Within DFT (r2SCAN), monoclinic Ti₂TaW₆ (No. 12) is found to have an unscreened plasma energy of the conduction electrons of 4.68 eV, a minimum Drude plasma frequency over polarization directions of 4.37 eV, an energy of the lowest plasmon mode of 10.36 eV, a −ε1/ε2 at 633 nm of 0.07, a total solar absorptance of an opaque surface of 36 % and a VLT (10 nm film) of 19 %.
Within DFT (r2SCAN), Y2Ni3PdGe4 (P-4m2) is found to have an unscreened plasma energy of the conduction electrons of 4.79 eV, a minimum Drude plasma frequency over polarization directions of 4.10 eV, an energy of the lowest plasmon mode of 16.29 eV, a −ε1/ε2 at 633 nm of 0.33, a total solar absorptance of an opaque surface of 42 % and a VLT (10 nm film) of 35 %.
Within DFT (r2SCAN), orthorhombic ordered W₀.₇₅Mo₀.₂₅ (No. 63) is found to have an unscreened plasma energy of the conduction electrons of 7.37 eV, an energy of the lowest plasmon mode of 15.72 eV, a total solar absorptance of an opaque surface of 37 %, a VLT (10 nm film) of 17 %, a bandwidth of hyperbolic dispersion of 0.00 eV and an interband ε2 averaged over 800–2500 nm of 24.
Within DFT (r2SCAN), monoclinic Y₆SiSe₅ (No. 12) is found to have an unscreened plasma energy of the conduction electrons of 4.15 eV, a minimum Drude plasma frequency over polarization directions of 3.91 eV, an energy of the lowest plasmon mode of 1.84 eV, a width of the transparency window above the plasmon of 0.00 eV, a total solar absorptance of an opaque surface of 49 % and a VLT (10 nm film) of 68 %.
orthorhombic Ru₃Ir₅ (No. 65) was studied in DFT (r2SCAN), where its unscreened plasma energy of the conduction electrons equals 9.48 eV, its minimum Drude plasma frequency over polarization directions equals 9.36 eV, its −ε1/ε2 at 633 nm equals 0.56, its total solar absorptance of an opaque surface equals 21 %, its VLT (10 nm film) equals 8 % and its bandwidth of hyperbolic dispersion equals 0.00 eV.
hexagonal Y₂Si (No. 189) was studied in DFT (r2SCAN), where its unscreened plasma energy of the conduction electrons equals 1.99 eV, its minimum Drude plasma frequency over polarization directions equals 1.39 eV, its energy of the lowest plasmon mode equals 14.00 eV, its total solar absorptance of an opaque surface equals 55 %, its VLT (10 nm film) equals 25 % and its bandwidth of hyperbolic dispersion equals 0.00 eV.
Within DFT (r2SCAN), tetragonal Mg₂GaSn (No. 123) is found to have an unscreened plasma energy of the conduction electrons of 8.81 eV, a minimum Drude plasma frequency over polarization directions of 8.59 eV, an energy of the lowest plasmon mode of 13.10 eV, a −ε1/ε2 at 633 nm of 0.15, a total solar absorptance of an opaque surface of 19 % and a VLT (10 nm film) of 14 %.
Within r2SCAN+rVV10, rhombohedral Y₈GeAs₃Te₄ (No. 166) is found to have an unscreened plasma energy of the conduction electrons of 3.84 eV, a minimum Drude plasma frequency over polarization directions of 3.21 eV, an energy of the lowest plasmon mode of 16.03 eV, a total solar absorptance of an opaque surface of 63 %, a VLT (10 nm film) of 52 % and a bandwidth of hyperbolic dispersion of 0.22 eV.
monoclinic AgGa₁₁Sn (No. 12) was studied in DFT (r2SCAN), where its unscreened plasma energy of the conduction electrons equals 7.03 eV, its minimum Drude plasma frequency over polarization directions equals 6.38 eV, its energy of the lowest plasmon mode equals 13.32 eV, its −ε1/ε2 at 633 nm equals 1.9, its total solar absorptance of an opaque surface equals 12 % and its VLT (10 nm film) equals 10 %.
Within r2SCAN+rVV10, monoclinic Y₄AsPTe₂ (No. 10) is found to have an unscreened plasma energy of the conduction electrons of 3.86 eV, a minimum Drude plasma frequency over polarization directions of 2.81 eV, an energy of the lowest plasmon mode of 16.26 eV, a total solar absorptance of an opaque surface of 62 %, a VLT (10 nm film) of 57 % and a bandwidth of hyperbolic dispersion of 0.48 eV.
Within DFT (r2SCAN), tetragonal Mg₅Sn₄Bi (No. 123) is found to have an unscreened plasma energy of the conduction electrons of 8.88 eV, a minimum Drude plasma frequency over polarization directions of 6.27 eV, an energy of the lowest plasmon mode of 12.79 eV, a −ε1/ε2 at 633 nm of 0.51, a total solar absorptance of an opaque surface of 19 % and a VLT (10 nm film) of 22 %.
Within DFT (r2SCAN), orthorhombic Ni₅AuAl₆ (No. 65) is found to have an unscreened plasma energy of the conduction electrons of 6.84 eV, a minimum Drude plasma frequency over polarization directions of 6.73 eV, an energy of the lowest plasmon mode of 18.50 eV, a total solar absorptance of an opaque surface of 37 %, a VLT (10 nm film) of 29 % and a bandwidth of hyperbolic dispersion of 0.00 eV.
monoclinic Ba₂Al₃Si₂ (No. 12) was studied in DFT (r2SCAN), where its unscreened plasma energy of the conduction electrons equals 2.98 eV, its minimum Drude plasma frequency over polarization directions equals 2.38 eV, its energy of the lowest plasmon mode equals 11.38 eV, its total solar absorptance of an opaque surface equals 54 %, its VLT (10 nm film) equals 26 % and its bandwidth of hyperbolic dispersion equals 0.00 eV.
Within DFT (r2SCAN), tetragonal Sr₂Nb₂O₅N (No. 123) is found to have an unscreened plasma energy of the conduction electrons of 3.73 eV, an energy of the lowest plasmon mode of 1.60 eV, a width of the transparency window above the plasmon of 1.62 eV, a total solar absorptance of an opaque surface of 58 %, a VLT (10 nm film) of 92 % and a bandwidth of hyperbolic dispersion of 0.16 eV.
Sc2Rh5SiB2 (P4/mbm) was studied in DFT (r2SCAN), where its unscreened plasma energy of the conduction electrons equals 3.21 eV, its minimum Drude plasma frequency over polarization directions equals 1.39 eV, its energy of the lowest plasmon mode equals 16.29 eV, its total solar absorptance of an opaque surface equals 48 %, its VLT (10 nm film) equals 24 % and its bandwidth of hyperbolic dispersion equals 0.00 eV.
Within DFT (r2SCAN), cubic ordered Hf₀.₇₅Ti₀.₂₅N (No. 221) is found to have an unscreened plasma energy of the conduction electrons of 7.48 eV, a minimum Drude plasma frequency over polarization directions of 7.14 eV, an energy of the lowest plasmon mode of 3.14 eV, a width of the transparency window above the plasmon of 0.00 eV, a −ε1/ε2 at 633 nm of 5.0 and a total solar absorptance of an opaque surface of 14 %.